DFT results

[MACE-MPA-0 (machine-learned potential)] RuGe (Pm-3m), on the lattice of RuSi: longitudinal speed of sound in a polycrystal = 7.032 km/s, transverse speed of sound in a polycrystal = 3.521 km/s, elastic Debye temperature = 505.1 K
[GFN1-xTB (tight binding)] cubic ScGa3N4 (Pm-3m): longitudinal speed of sound in a polycrystal = 5.690 km/s, transverse speed of sound in a polycrystal = 3.740 km/s, elastic Debye temperature = 570.3 K
[MACE-MPA-0 (machine-learned potential)] cubic KBaHfNbO6 (F-43m): longitudinal speed of sound in a polycrystal = 6.769 km/s, transverse speed of sound in a polycrystal = 3.919 km/s, elastic Debye temperature = 535.5 K
[CHGNet 0.3.0 (machine-learned potential)] Al: longitudinal speed of sound in a polycrystal = 4.862 km/s, transverse speed of sound in a polycrystal = 1.867 km/s, elastic Debye temperature = 247.6 K; vs expt.: longitudinal speed of sound 6320 m/s (acoustic wave velocities), transverse speed of sound 3.1 km/s (torsion wave in bar), Debye temperature 428 K (fcc)
[PET-OMat-S (machine-learned potential)] rock-salt ZrC: longitudinal speed of sound in a polycrystal = 8.049 km/s, transverse speed of sound in a polycrystal = 4.870 km/s, elastic Debye temperature = 680.6 K; vs expt.: longitudinal speed of sound 8.24 km/s (298 K), Debye temperature 700 K (from elastic constants, per gram-atom of alloy)
[PET-OMAD-S (machine-learned potential)] Ga4SbP3 (P-43m), on the lattice of Al4SbP3: longitudinal speed of sound in a polycrystal = 5.071 km/s, transverse speed of sound in a polycrystal = 2.960 km/s, elastic Debye temperature = 346.8 K
[AM05] cubic ReSTe (F-43m): longitudinal speed of sound in a polycrystal = 3.913 km/s, transverse speed of sound in a polycrystal = 2.245 km/s, elastic Debye temperature = 268.0 K
[DFT (PBEsol)] orthorhombic B3P2As (Imm2): longitudinal speed of sound in a polycrystal = 9.688 km/s, transverse speed of sound in a polycrystal = 6.260 km/s, elastic Debye temperature = 888.4 K
[CHGNet 0.3.0 (machine-learned potential)] Rh: longitudinal speed of sound in a polycrystal = 5.001 km/s, transverse speed of sound in a polycrystal = 2.154 km/s, elastic Debye temperature = 299.0 K; vs expt.: longitudinal speed of sound 6190 m/s, or 6.19 km/s (fcc, 293 K), transverse speed of sound 3470 m/s, Debye temperature 480 K (low-temperature value)
[PET-OMAD-S (machine-learned potential)] rock-salt ScN (Fm-3m): longitudinal speed of sound in a polycrystal = 9.687 km/s, transverse speed of sound in a polycrystal = 6.107 km/s, elastic Debye temperature = 896.1 K; vs expt.: Debye temperature 721 K
[MACE-MPA-0 (machine-learned potential)] InAlO3 (Pm-3m): longitudinal speed of sound in a polycrystal = 6.397 km/s, transverse speed of sound in a polycrystal = 3.548 km/s, elastic Debye temperature = 538.8 K
[DFT (PBEsol)] rock-salt SnTe (Fm-3m): longitudinal speed of sound in a polycrystal = 3.678 km/s, transverse speed of sound in a polycrystal = 2.173 km/s, elastic Debye temperature = 228.4 K; vs expt.: longitudinal speed of sound 3250 m/s, or 3.25 km/s (ultrasonic pulse echo), transverse speed of sound 1838 m/s, Debye temperature 139 K (high-temperature constant value)
[SevenNet-l3i5 (machine-learned potential)] cubic VCoSi (F-43m): longitudinal speed of sound in a polycrystal = 6.986 km/s, transverse speed of sound in a polycrystal = 2.691 km/s, elastic Debye temperature = 381.8 K
[PET-OMAD-S (machine-learned potential)] rock-salt VC: longitudinal speed of sound in a polycrystal = 9.306 km/s, transverse speed of sound in a polycrystal = 5.431 km/s, elastic Debye temperature = 871.2 K
[MACE-MPA-0 (machine-learned potential)] GaP, on the lattice of GaAs: longitudinal speed of sound in a polycrystal = 5.061 km/s, transverse speed of sound in a polycrystal = 3.199 km/s, elastic Debye temperature = 365.2 K; vs expt.: unstrained GaP (F-43m): longitudinal speed of sound 6.3 km/s, transverse speed of sound 3.75 km/s; unstrained GaP (sphalerite, F-43m): Debye temperature 446 K
[Stillinger-Weber (force field)] cubic Cd3HgS4 (P-43m): longitudinal speed of sound in a polycrystal = 4.491 km/s, transverse speed of sound in a polycrystal = 2.576 km/s, elastic Debye temperature = 291.7 K
[PET-OMat-S (machine-learned potential)] La3MnBr3 (Pm-3m) (remark: not the ground state): longitudinal speed of sound in a polycrystal = 3.575 km/s, transverse speed of sound in a polycrystal = 1.954 km/s, elastic Debye temperature = 204.6 K
[PET-MAD-S 1.6 (machine-learned potential)] L12 ScPd3 (Pm-3m): longitudinal speed of sound in a polycrystal = 4.751 km/s, transverse speed of sound in a polycrystal = 2.526 km/s, elastic Debye temperature = 335.6 K
[MACE-MPA-0 (machine-learned potential)] cubic MnCrAl2 (Fm-3m): longitudinal speed of sound in a polycrystal = 5.521 km/s, transverse speed of sound in a polycrystal = 2.853 km/s, elastic Debye temperature = 397.7 K
[PET-OMat-S (machine-learned potential)] TaMoCo4 (F-43m): longitudinal speed of sound in a polycrystal = 5.664 km/s, transverse speed of sound in a polycrystal = 3.183 km/s, elastic Debye temperature = 456.9 K
[PET-OMat-S (machine-learned potential)] spinel Co2TiO4 (Fd-3m): longitudinal speed of sound in a polycrystal = 6.964 km/s, transverse speed of sound in a polycrystal = 3.433 km/s, elastic Debye temperature = 517.0 K; vs expt.: longitudinal speed of sound 6.97 km/s (spinel, polycrystal), transverse speed of sound 3.56 km/s (spinel, polycrystal)
[PET-OMat-S (machine-learned potential)] cubic SnSi7 (P-43m), on the lattice of GeSi7: longitudinal speed of sound in a polycrystal = 7.243 km/s, transverse speed of sound in a polycrystal = 3.969 km/s, elastic Debye temperature = 479.3 K
[SevenNet-0 (machine-learned potential)] cubic Hf3AlC (Pm-3m): longitudinal speed of sound in a polycrystal = 4.247 km/s, transverse speed of sound in a polycrystal = 2.070 km/s, elastic Debye temperature = 263.8 K
[MACE-MPA-0 (machine-learned potential)] cubic ReNiSb (F-43m): longitudinal speed of sound in a polycrystal = 4.070 km/s, transverse speed of sound in a polycrystal = 1.472 km/s, elastic Debye temperature = 194.1 K